Computed values

formula & space group & system & functional & remark & result \\
\hline
hydroxylated monoclinic HfO2(-111), with 2.3 terminal OH and 2.3 bridging OH per nm² & - & surface O atom (bonded to H and Hf, and to Si of the adsorbate; donating an H bond to O; 0.1 Å below the adsorbate-free surface's top heavy atom) beside intact adsorbed Si2Cl6, coverage 0.76 per nm² & HSE06 ΔSCF on r²SCAN+rVV10 geometries & its lab check passed, but had no case like this; partly dissociated, with a bond stretched by over 18%; at best metastable, as a reacted form is lower & O 1s core-level binding energy (CLBE, from the surface's pre-adsorption vacuum level, aligned to one measured peak) 536.85 eV; O 1s BE shift from the substrate signal 1.65 eV \\
non-crystalline In–Ga–Zn oxide with [In]:[Ga]:[Zn] = 3:2:1 & - & O atom (bonded to 1 In, 1 Ga and 1 Zn; 3.71 Å from the defect) at an O vacancy (charge +2; the missing O was bonded to 2 In and 1 Zn; nearest metals In at 2.3 Å, In at 2.6 Å, Zn at 2.8 Å, Ga at 2.9 Å and Ga at 3.4 Å) & r2SCAN & not checked against measurements; a learned potential made the glass; without the cell's charged background, about 0.2 eV higher per unit of positive charge; with the core hole its sign may differ & initial-state chemical shift of the O 1s binding energy from its mean in the defect-free film -0.17 eV; initial-state O 1s core-level binding energy shift relative to the same atom in the defect-free structure 0.23 eV \\
gas-phase dissociative electron attachment e⁻ + TeMe(SMe) → Te(SMe)⁻ + CH3 & - & - & B2GP-PLYP-D3(BJ)//ωB97X-D3(BJ) & not checked against measurements & reaction threshold energy from thermochemistry at 0 K 0.20 eV \\
surface reaction TaCl$_5$_ads + H_ads → TaCl$_4$_ads + HCl_ads on Al-terminated Al$_3$Ta(110) & - & - & harmonic transition-state theory on RPBE//rev-vdW-DF2 & only an estimate, as no saddle converged & log10(k$_f$/s⁻¹) at 200 °C, per site at unit coverages -0.1; log10(k$_f$/s⁻¹) at 300 °C, per site at unit coverages 2.0; log10(k$_f$/s⁻¹) at 400 °C, per site at unit coverages 3.5 \\
Ru vacancy on the Al/Ru-terminated (110) surface of Os$_2$Al$_3$-type Ru$_2$Al$_3$ & - & unreconstructed surface & r2SCAN & not checked against measurements; uses lower magnetic states in which it wasn't relaxed; this ideal face wouldn't be stable in equilibrium & E$_{form}$^eff (T = 300 °C, vs. bulk crystal at exact stoichiometry) 0.47 eV \\
Cu & Fm$\bar{3}$m & tensile axis [111], superimposed isotropic tension held at 2 GPa, remaining stresses relaxed, with the hydrostatically expanded crystal as the stress and strain reference & RPBE & past the first instability in r2SCAN & true stress at 12.5% tensile strain 14.2 GPa; true stress at 15% tensile strain 15.5 GPa; true stress at 17.5% tensile strain 16.3 GPa; true stress at 20% tensile strain 16.7 GPa; true stress at 22.5% tensile strain 16.8 GPa; true stress at 25% tensile strain 16.5 GPa \\
non-crystalline In–Ga–Zn oxide with [In]:[Ga]:[Zn] = 1:3:2 & - & O atom (bonded to 3 In and 1 Zn at 1.97 to 2.26 Å), sample 4, generated by quenching, no defect introduced & r2SCAN & such values missed their lab check; a learned potential made the glass & ¹⁷O NMR quadrupolar coupling parameter C_Q 2.53 MHz; asymmetry parameter of the nuclear quadrupole interaction 0.84 \\
the gas-phase dissociative ionization e⁻ + C3F8 → n-C3F7⁺ + F + 2 e⁻ & - & parent molecule: octafluoropropane & B2GP-PLYP-D3(BJ)//ωB97X-D3(BJ) & this method's mean absolute error is over its lab check's limit & reaction threshold energy from thermochemistry at 0 K 14.37 eV \\
the reaction RhCl(PF3)2* → RhCl(PF3)* + PF3* on Rh(111) precovered with 2.5 Cl per nm² & - & 1.57 nm² cell & harmonic transition-state theory on optB88-vdW//rev-vdW-DF2 & the same calculation in rev-vdW-DF2 missed its lab check on clean surfaces' barriers; it may split as it lands; no saddle, as the path falls straight to the products; may be too fast, as any rise to the separated fragments isn't counted & base-10 logarithm of the forward reaction rate constant in s⁻¹ at 200 °C 12.3; base-10 logarithm of the forward reaction rate constant in s⁻¹ at 300 °C 12.3; base-10 logarithm of the forward reaction rate constant in s⁻¹ at 400 °C 12.3 \\
reduced-density amorphous InGaZnO$_4$ (ρ = 5.53 g cm⁻³) & - & In atom (neighbours O at 2.09, 2.09, 2.12, 2.13 and 2.29 Å; nearest metal Zn at 3.00 Å), sample 1, generated by quenching, no defect introduced & HSE06 ΔSCF on r²SCAN geometries & not checked against measurements; a learned potential made the glass & In 3d binding energy relative to the average for indium in the defect-free film 0.19 eV \\
wurtzite-type Al$_{0.67}$Sc$_{0.33}$N doped with zinc on 2.08% of the cation sites and oxygen on 2.08% of the anion sites & - & stress-free, Al$_{31}$Sc$_{16}$ZnN$_{47}$O SQS supercell, one configuration & PBEsol & - & clamped static relative permittivity perpendicular to the c axis 9.98; ε$_∥$(0) for E ∥ c at fixed strain 15.07 \\
gaseous SiMe2(OEt) & - & name: ethoxodimethylsilicon & binary-encounter-Bethe (BEB) theory on Hartree-Fock orbitals with an ωB97M-V threshold & not checked against measurements & maximum total electron-impact ionization cross section 15.8 Å²; electron energy E$_{max}$ at peak ionization cross section 74 eV \\
Si(001)-2x1:H & - & reaction Si3H8(g) + H* → Si2H5* + SiH4(g) (exchange with a surface group; the molecule's Si atom gives one of its own H atoms to the leaving group, and takes the surface's) at a surface Ge atom next to Si, slab model with a 2.36 nm² lateral cell & transition-state theory on ωB97M-V//r²SCAN+rVV10 & not checked against measurements & log₁₀ of the first-order rate constant for reaction from the adsorbed state, in s⁻¹, at 800 °C 4.6; log₁₀ of the first-order rate constant for reaction from the adsorbed state, in s⁻¹, at 1000 °C 5.9 \\
amorphous In-Ga-Zn oxide (In:Ga:Zn = 1:2:1) & - & O atom (bonded to 2 Ga and 1 Zn; 3.58 Å from the defect) at an O vacancy (charge +2; the missing O was bonded to 2 In and 1 Ga; nearest metals Ga at 2.0 Å, In at 2.0 Å, In at 2.9 Å, In at 3.4 Å and Ga at 3.5 Å) & LAK on r²SCAN geometries & such values missed their lab check; a learned potential made the glass; includes a lasting rearrangement of the glass & ¹⁷O NMR quadrupolar coupling parameter C_Q 5.44 MHz \\
AsGa & F$\bar{4}$3m & substitutional Sn on the Ga site at the (111) extrinsic stacking fault, q = +1, with respect to the same defect in the bulk on the polar fault's low-energy side & HSE06 on r²SCAN geometries (VASP) & not checked against measurements; uncertain by about 0.005 eV from the potential step across the fault & site energy at 1.2 Å from the fault center toward the anion face (cubic stacking) -0.011 eV; site energy ΔE in a hexagonal (h) stacking environment, 2.0 Å from the centre of the planar defect towards the cation-terminated face -0.026 eV \\
wurtzite-type GaN doped with zinc on 2.08% of the cation sites and oxygen on 2.08% of the anion sites & - & no applied stress, one SQS realization with cell contents Ga$_{47}$ZnN$_{47}$O, uniformly poled (one domain) & HSE06 & not checked against measurements & piezoelectric tensor component e$_{33}$ 0.78 C/m²; piezoelectric tensor component e$_{31}$ -0.41 C/m²; piezoelectric tensor component e$_{15}$ -0.29 C/m²; clamped-film piezoelectric coefficient e$_{31}$,f -0.60 C/m² \\